Simulation summary

Q: What does WC give for Be1 Hg3 S4 (I-42m)?
A: The hole conductivity effective mass (directional harmonic mean) is 0.143 m₀.

Q: What does rVV10 give for a two-dimensional structure of ordered Hf0.25Zr0.75S2 (P2/m) (1 layer)?
A: The hole conductivity effective mass (directional harmonic mean) is 0.268 m₀.

Q: What does HLE17 give for a two-dimensional structure of Mo1 O11 Ta2 W1 (R3m) (1 layer) (remark: doubtful)?
A: The hole conductivity effective mass (directional harmonic mean) is 1.899 m₀.

Q: What does HLE16 give for Al2Se3 (Cm)?
A: The hole conductivity effective mass (directional harmonic mean) is 1.319 m₀.

Task: estimate the PBEsol+D3 result for a two-dimensional structure of Al1 Ga1 S3 (Cmc21) (1 layer).
Answer: hole conductivity effective mass (directional harmonic mean) 2.646 m₀

Q: What does hybrid DFT (HSE06) give for ordered CuInTe0.25Se0.75S (P1)?
A: The hole conductivity effective mass (directional harmonic mean) is 0.293 m₀.

Q: What does BEEF-vdW give for Cl5 Fr2 Mo1 O1 (I4mm)?
A: The hole conductivity effective mass (directional harmonic mean) is 3.915 m₀ and the largest atomic spin magnetic moment is 0.833 Bohr magnetons.

Task: estimate the hybrid DFT (HSE06) result for Be1 S4 Zn3 (P-43m).
Answer: hole conductivity effective mass (directional harmonic mean) 0.468 m₀

Q: What does SCAN+rVV10 give for a two-dimensional structure of Sc1 Se2 (P-1) (3 layers)?
A: The hole conductivity effective mass (directional harmonic mean) is 1.220 m₀.

Q: What does r2SCAN+SOC give for MgTl2SiTe4 (I-42m)?
A: The hole conductivity effective mass (directional harmonic mean) is 0.529 m₀.

Q: What does HISS+SOC give for a sheet of Ge3S2I2 (C2/m) (2 layers) (remark: doubtful)?
A: The hole conductivity effective mass (directional harmonic mean) is 0.164 m₀.

Q: What does rev-vdW-DF2 give for ordered Cs0.75K0.25NaSe0.5Te0.5 (I4mm)?
A: The hole conductivity effective mass (directional harmonic mean) is 0.997 m₀.

Q: What does SCAN+rVV10 give for Po2 Rb3 Se2 Ta1 (Fmm2)?
A: The hole conductivity effective mass (directional harmonic mean) is 0.848 m₀.

Q: What does r2SCAN+D3(BJ) give for a two-dimensional structure of ordered In0.875Ga0.125Se0.625S0.375 (Pm) (1 layer)?
A: The hole conductivity effective mass (directional harmonic mean) is 4.207 m₀.

Q: What does PBEsol+D3(BJ) give for Br2 I1 Rb1 (C2/m) (remark: doubtful)?
A: The hole conductivity effective mass (directional harmonic mean) is 1.316 m₀.

Q: What does r2SCAN+D3(BJ) give for a sheet of HfTiSnS6 (Cm) (3 layers)?
A: The hole conductivity effective mass (directional harmonic mean) is 0.481 m₀.